DFT results

When Bi(Sb) in rhombohedral Hf2GeSb (No. 160) (1 out of 13) is calculated with HSE12, the density of states within about 0.4 eV of the Fermi energy is 0.376 states/eV per atom.
We ran HSE06 on neutral Mg(Zr) (site 2 of 2) in orthorhombic MgZr3 (No. 59) (32-atom host supercell) and found that its density of states within about 0.4 eV of the Fermi energy is 0.790 states/eV per atom.
When neutral V(As) (site 1 of 4) in triclinic InGa6As4Sb3 (No. 1) (28-atom host supercell) is calculated with HSE06, the computed HOMO-LUMO gap is 0.000 eV.
We ran PBEsol on neutral V(Ge) (4-fold site) in tetragonal Sr2Au4Ge3As (No. 115) (30-atom host supercell) and found that its density of states within about 0.4 eV of the Fermi energy is 0.387 states/eV per atom.